First-principles data

PBE run on VHfTaC3 (vanadium hafnium tantalum carbide) in No. 156, (0001) in-plane biaxial strain of +1% finished: lattice parameter a = 3.183 Å, c-axis lattice parameter = 30.27 Å, density = 11.17 g/cm3, average nearest-neighbor distance = 2.204 Å, minimum first-shell distance around C = 2.160 Å, distance from C to its farthest first-shell neighbor = 2.320 Å
rev-vdW-DF2 run on GeBi2Te4 in No. 166, (0001) in-plane biaxial strain of +2% finished: lattice parameter a = 4.446 Å, c-axis lattice parameter = 40.58 Å, density = 7.179 g/cm3, average nearest-neighbor distance = 3.071 Å, minimum first-shell distance around Bi = 3.093 Å, distance from Bi to its farthest first-shell neighbor = 3.287 Å [measured: unstrained GeBi2Te4 (hexagonal, R-3m): a = 4.324, c = 41.38 Å, density = 7.54 g/cm³ (experimental density)]
PBEsol run on HfNbTi2O8 in Cmm2 finished: lattice parameter a = 6.623 Å, lattice parameter b = 6.696 Å, c-axis lattice parameter = 6.083 Å, density = 6.096 g/cm3, average nearest-neighbor distance = 1.977 Å, minimum first-shell distance around Hf = 2.059 Å
r2SCAN run on CoNi3Ge2Si2 in No. 6, +1% [001] uniaxial strain finished: lattice parameter a = 5.283 Å, lattice parameter b = 3.250 Å, c-axis lattice parameter = 5.820 Å, density = 7.252 g/cm3, average nearest-neighbor distance = 2.293 Å, minimum first-shell distance around Co = 2.240 Å
PBEsol run on CdZn4S4Se in R3m, -3.6% uniaxial strain along [11-20] finished: lattice parameter a = 3.893 Å, c-axis lattice parameter = 48.35 Å, density = 4.684 g/cm3, average nearest-neighbor distance = 2.341 Å, minimum first-shell distance around Zn = 2.306 Å, distance from Zn to its farthest first-shell neighbor = 2.432 Å
PBEsol run on ordered HfSn0.5Ge0.5O4 in No. 71, at 2.5 GPa finished: lattice parameter a = 6.233 Å, lattice parameter b = 6.638 Å, c-axis lattice parameter = 6.684 Å, density = 8.122 g/cm3, average nearest-neighbor distance = 1.966 Å, minimum first-shell distance around Sn = 2.005 Å
PBE run on Si in C2/m finished: lattice parameter a = 13.93 Å, lattice parameter b = 3.873 Å, c-axis lattice parameter = 6.369 Å, density = 2.188 g/cm3, average nearest-neighbor distance = 2.352 Å, lattice angle β of the conventional cell = 96.84 degrees [measured: Si (diamond cubic, Fd-3m): density = 2329 kg/m³ (298 K)]
PBEsol run on SiC2O6 in No. 21 finished: lattice parameter a = 4.365 Å, lattice parameter b = 8.135 Å, c-axis lattice parameter = 5.000 Å, density = 2.770 g/cm3, average nearest-neighbor distance = 1.400 Å
PBE+U run on Gd4Ni3Al16 intermetallic in No. 123 finished: lattice parameter a = 6.084 Å, c-axis lattice parameter = 11.14 Å
PBE run on ordered Sr0.5Ba0.5HfO3 in No. 123, (110) in-plane biaxial strain of +1.6% finished: lattice parameter a = 4.182 Å, c-axis lattice parameter = 8.472 Å, density = 7.600 g/cm3, average nearest-neighbor distance = 2.261 Å, minimum first-shell distance around Ba = 2.918 Å, distance from Ba to its farthest first-shell neighbor = 3.018 Å
PBE+D3(BJ) run on WMo2ReS8 in Pmm2, +0.75% uniaxial strain along [001] finished: lattice parameter a = 3.133 Å, lattice parameter b = 12.06 Å, c-axis lattice parameter = 5.498 Å, density = 6.545 g/cm3, average nearest-neighbor distance = 2.395 Å, minimum first-shell distance around W = 2.403 Å
PBEsol run on ordered In0.5Ga0.5As0.5Sb0.5 in No. 25, (001) in-plane biaxial strain of +3% finished: lattice parameter a = 4.415 Å, lattice parameter b = 4.456 Å, c-axis lattice parameter = 5.930 Å, density = 5.426 g/cm3, average nearest-neighbor distance = 2.612 Å, minimum first-shell distance around As = 2.556 Å
PBE run on Ca2TiTeO6 in C2/m finished: lattice parameter a = 9.706 Å, lattice parameter b = 5.693 Å, c-axis lattice parameter = 5.661 Å, density = 4.522 g/cm3, average nearest-neighbor distance = 2.076 Å, lattice angle β of the conventional cell = 124.4 degrees
rev-vdW-DF2 run on Si4C3Ge in No. 25, at 6 GPa finished: lattice parameter a = 2.778 Å, lattice parameter b = 2.986 Å, c-axis lattice parameter = 12.38 Å, density = 3.575 g/cm3, average nearest-neighbor distance = 1.947 Å, minimum first-shell distance around Si = 1.811 Å
r2SCAN run on Co3Ni2Si10 in Immm, -1% biaxial strain in the (001) plane finished: lattice parameter a = 3.726 Å, lattice parameter b = 5.275 Å, c-axis lattice parameter = 19.00 Å, density = 5.113 g/cm3, average nearest-neighbor distance = 2.275 Å, minimum first-shell distance around Ni = 2.291 Å
PBE run on Ho3Fe6Al2 intermetallic in No. 229 finished: lattice parameter a = 8.972 Å
PBEsol run on CdGeN2 in No. 160, at 12 GPa finished: lattice parameter a = 3.185 Å, c-axis lattice parameter = 17.02 Å, density = 7.096 g/cm3, average nearest-neighbor distance = 1.886 Å, average nearest-neighbor distance at the 4-coordinate Cd site = 2.140 Å
r²SCAN+D3(BJ) run on Cd2SnZnO4 (cadmium tin zinc oxide) in No. 6, (001) in-plane biaxial strain of -2.4% finished: lattice parameter a = 5.672 Å, lattice parameter b = 3.338 Å, c-axis lattice parameter = 6.119 Å, density = 6.791 g/cm3, average nearest-neighbor distance = 2.037 Å, minimum first-shell distance around Zn = 1.920 Å
PBEsol run on NiAs-type CrTe, nonmagnetic calculation finished: lattice parameter a = 4.174 Å, c-axis lattice parameter = 4.782 Å, density = 8.265 g/cm3, average nearest-neighbor distance = 2.541 Å [measured: CrTe (NiAs type, P63/mmc): a = 3.989, c = 6.223 Å]
PBEsol run on Hf2ZrNbO8 (hafnium zirconium niobium oxide) in No. 115, (110) in-plane biaxial strain of +0.5% finished: lattice parameter a = 3.561 Å, c-axis lattice parameter = 10.24 Å, density = 8.556 g/cm3, average nearest-neighbor distance = 2.056 Å, minimum first-shell distance around O = 2.039 Å, distance from O to its farthest first-shell neighbor = 2.615 Å
PBE run on WMo2CrN4 in P3m1, -1% biaxial strain in the (0001) plane (remark: doubtful) finished: lattice parameter a = 2.813 Å, c-axis lattice parameter = 11.16 Å, density = 10.51 g/cm3, average nearest-neighbor distance = 2.116 Å, minimum first-shell distance around Mo = 2.141 Å, distance from Mo to its farthest first-shell neighbor = 2.235 Å
PBEsol run on Hf2ZrTi3N6 in Cm, +1% biaxial strain in the (001) plane finished: lattice parameter a = 13.64 Å, lattice parameter b = 3.135 Å, c-axis lattice parameter = 6.161 Å, density = 8.764 g/cm3, average nearest-neighbor distance = 2.136 Å, minimum first-shell distance around Ti = 2.062 Å
PBE run on ordered Ta0.5Nb0.5N in No. 6, (001) in-plane biaxial strain of -2% finished: lattice parameter a = 5.794 Å, lattice parameter b = 2.833 Å, c-axis lattice parameter = 7.904 Å, density = 11.79 g/cm3, average nearest-neighbor distance = 2.202 Å, minimum first-shell distance around Ta = 2.191 Å
PBE+U run on Sr3Mn2SbO8 in No. 25 finished: lattice parameter a = 3.864 Å, lattice parameter b = 12.66 Å, c-axis lattice parameter = 3.901 Å
r2SCAN run on V2MoS6 in P42/mnm finished: lattice parameter a = 5.737 Å, c-axis lattice parameter = 9.727 Å, density = 4.048 g/cm3, average nearest-neighbor distance = 2.272 Å, minimum first-shell distance around Mo = 2.369 Å, distance from Mo to its farthest first-shell neighbor = 2.498 Å
PBE run on ordered LiTa0.5Nb0.5O3 in No. 148, -0.75% [0001] uniaxial strain finished: lattice parameter a = 5.222 Å, c-axis lattice parameter = 13.75 Å, density = 5.886 g/cm3, average nearest-neighbor distance = 1.997 Å, minimum first-shell distance around Li = 2.009 Å, distance from Li to its farthest first-shell neighbor = 2.009 Å
r2SCAN run on GaAlNP in No. 8, (001) in-plane biaxial strain of +1.6% finished: lattice parameter a = 13.21 Å, lattice parameter b = 3.556 Å, c-axis lattice parameter = 8.170 Å, density = 3.828 g/cm3, average nearest-neighbor distance = 2.066 Å, minimum first-shell distance around P = 2.244 Å
r2SCAN run on InAlO3 (indium aluminum oxide) in No. 194, (0001) in-plane biaxial strain of +1.5% finished: lattice parameter a = 3.302 Å, c-axis lattice parameter = 11.73 Å, density = 5.692 g/cm3, average nearest-neighbor distance = 1.937 Å, minimum first-shell distance around O = 1.865 Å, distance from O to its farthest first-shell neighbor = 1.906 Å
PBE run on GaBP2 in No. 160, (0001) in-plane biaxial strain of -1.6% finished: lattice parameter a = 3.489 Å, c-axis lattice parameter = 17.83 Å, density = 3.777 g/cm3, average nearest-neighbor distance = 2.072 Å, minimum first-shell distance around Ga = 2.253 Å, distance from Ga to its farthest first-shell neighbor = 2.357 Å
r2SCAN run on HfSn3O8 (hafnium tin oxide) in No. 65, at 1.5 GPa finished: lattice parameter a = 7.224 Å, lattice parameter b = 10.12 Å, c-axis lattice parameter = 3.542 Å, density = 8.500 g/cm3, average nearest-neighbor distance = 2.179 Å, minimum first-shell distance around Hf = 2.174 Å
PBE run on ordered ZnS0.5Se0.5 in No. 156 finished: lattice parameter a = 3.948 Å, c-axis lattice parameter = 19.39 Å, density = 4.603 g/cm3, average nearest-neighbor distance = 2.393 Å
PBE run on TbSmNi17 in R3m finished: lattice parameter a = 8.286 Å, c-axis lattice parameter = 12.05 Å